[HSE] Cd2As3I (C2/c): calculated direct band gap = 1.84 eV
[r²SCAN+rVV10, from the Fermi surface] Y4Ru3Cl2 (I4/mmm): average plasma frequency ωp = 3.38 eV
[r²SCAN+rVV10] 2H-TaS2 (P63/mmc): optical transmission window width above the lowest-energy plasmon = 0.68 eV, photon-energy span of the hyperbolic band = 0.41 eV, C* value in CIELAB colour space = 4, lightness L* = 59, a* (+ red, − green) = -2, b* component in CIE L*a*b* color space = -3
[r²SCAN] Ra2DyBiO6 (Fm-3m): bulk modulus B0 = 128 GPa